At the BEEF-vdW level, barium indate (#123) shows an elastic stiffness constant C11 of 130.7 GPa, an elastic stiffness constant C12 of 133.6 GPa, an elastic stiffness constant C13 of 49.45 GPa and an elastic stiffness constant C33 of 118.1 GPa. At the GGA-PBEsol level, Bi2O6SrZr (#146) (remark: doubtful: the cell is unstable against strain in DFT) shows an elastic stiffness constant C11 of 153.2 GPa, an elastic stiffness constant C12 of 122.9 GPa, an elastic stiffness constant C13 of 59.36 GPa, an elastic stiffness constant C33 of 100.5 GPa and an elastic stiffness constant C44 of 31.26 GPa. At the PET-OMat-S (machine-learned potential) level, AuInSb (#216) shows an elastic stiffness constant C11 of 64.95 GPa, an elastic stiffness constant C12 of 54.74 GPa and an elastic stiffness constant C44 of -6.13 GPa. At the GGA-PBEsol level, TiTa5Ge3 (R3) (remark: doubtful: the cell is unstable against strain in DFT) shows an elastic stiffness constant C11 of 177.4 GPa, an elastic stiffness constant C12 of 149.8 GPa, an elastic stiffness constant C13 of 152.4 GPa, an elastic stiffness constant C33 of 250.0 GPa and an elastic stiffness constant C44 of 67.97 GPa. According to MACE-MPA-0 (machine-learned potential), TaTi2Zn (#123) has an elastic stiffness constant C11 of 122.9 GPa, an elastic stiffness constant C12 of 123.2 GPa, an elastic stiffness constant C13 of 101.9 GPa, an elastic stiffness constant C33 of 163.2 GPa and an elastic stiffness constant C44 of 80.84 GPa. At the MACE-MPA-0 (machine-learned potential) level, Ti6InSb2 (P-62m) shows an elastic stiffness constant C11 of 136.8 GPa, an elastic stiffness constant C12 of 143.1 GPa, an elastic stiffness constant C13 of 104.7 GPa, an elastic stiffness constant C33 of 107.7 GPa and an elastic stiffness constant C44 of 60.04 GPa. According to r²SCAN, BaSrTi2O6 (R3m) has an elastic stiffness constant C11 of 283.4 GPa, an elastic stiffness constant C12 of 85.57 GPa, an elastic stiffness constant C13 of 46.80 GPa, an elastic stiffness constant C33 of 255.2 GPa, an elastic stiffness constant C44 of 43.07 GPa and an enthalpy of mixing ΔH_mix from the R3m end members BaTiO3 and SrTiO3 of 9.346 meV atom⁻¹. At the SevenNet-0 (machine-learned potential) level, AuHfNb (#129) shows an elastic stiffness constant C11 of 151.9 GPa, an elastic stiffness constant C12 of 109.5 GPa, an elastic stiffness constant C13 of 112.7 GPa, an elastic stiffness constant C33 of 176.5 GPa and an elastic stiffness constant C44 of 11.97 GPa. According to PET-MAD-S 1.6 (machine-learned potential), Au4GaSnSb2 (I4/mmm) has an elastic stiffness constant C11 of 141.4 GPa, an elastic stiffness constant C12 of 53.28 GPa, an elastic stiffness constant C13 of 57.09 GPa, an elastic stiffness constant C33 of 142.3 GPa and an elastic stiffness constant C44 of -4.15 GPa. According to r²SCAN, CuGaSe2 (I-42m) has an elastic stiffness constant C11 of 57.98 GPa, an elastic stiffness constant C12 of 43.98 GPa, an elastic stiffness constant C13 of 13.62 GPa, an elastic stiffness constant C33 of 36.99 GPa and an elastic stiffness constant C44 of -0.67 GPa. According to SevenNet-l3i5 (machine-learned potential), Co5MnZn2 (#139) has an elastic stiffness constant C11 of 202.4 GPa, an elastic stiffness constant C12 of -18.31 GPa, an elastic stiffness constant C13 of 92.30 GPa, an elastic stiffness constant C33 of 136.8 GPa and an elastic stiffness constant C44 of 116.2 GPa. According to GGA-PBEsol, FeO4Rb2Tl (#82) (remark: not the ground state) has an elastic stiffness constant C11 of 100.9 GPa, an elastic stiffness constant C12 of 36.36 GPa, an elastic stiffness constant C13 of 39.18 GPa, an elastic stiffness constant C33 of 40.11 GPa, an elastic stiffness constant C44 of 22.05 GPa and a max. Γ phonon freq. (computed cell) of 552.0 cm⁻¹.